When L12 YAl3 (space group Pm-3m) is calculated with DFT (PBEsol), the volume is 18.8 Å3/atom. We ran PET-OMat-S (machine-learned potential) on CuYS2 (space group P-4m2) and found that its formation energy from the elements is -1.21 eV/atom. As measured, unstrained TiSi (Pnma) has a band gap of 0 eV (metallic, no gap). We ran GW (G0W0@PBE) on titanium monosilicide (space group Cmmm) (+1.5% uniaxial strain along [001], other dimensions held) and found that its calculated Eg is 0.00 eV. We ran DFT (PBEsol) on copper(II) aluminate (space group Fd-3m) (+1% uniaxial strain along [111]) and found that its magnetic moment is 0.14 μ_B/atom.